[RPBE//rev-vdW-DF2] hfac loss from BOC(CF3)(CHC(CF3)(O))* to give B* and hfac* on Ru(0001), hfac: hexafluoroacetylacetonate (remark: not checked against measurements): reaction energy with each species adsorbed separately = 0.52 eV